{"formula": "AgHgAsS3", "sg": "Cc", "xc": "DFT-r2SCAN", "mean phonon frequency (Ag) [cm-1]": 67, "mean phonon frequency (Hg) [cm-1]": 56, "mean phonon frequency (As) [cm-1]": 169, "mean phonon frequency (S) [cm-1]": 231}
{"formula": "monoclinic ZnNiF5", "sg": "C2/c", "xc": "r2SCAN+U", "mean phonon frequency (Zn) [cm-1]": 182, "mean phonon frequency (Ni) [cm-1]": 325, "mean phonon frequency (F) [cm-1]": 300}
{"formula": "alpha-VTeO4", "sg": "P21/c", "xc": "r2SCAN+U+rVV10", "mean phonon frequency (V) [cm-1]": 357, "mean phonon frequency (Te) [cm-1]": 177, "mean phonon frequency (O) [cm-1]": 447}
{"formula": "tetragonal InAlSb2", "sg": "I-42d", "xc": "r2SCAN+rVV10", "mean phonon frequency (In) [cm-1]": 116, "mean phonon frequency (Al) [cm-1]": 275, "mean phonon frequency (Sb) [cm-1]": 122}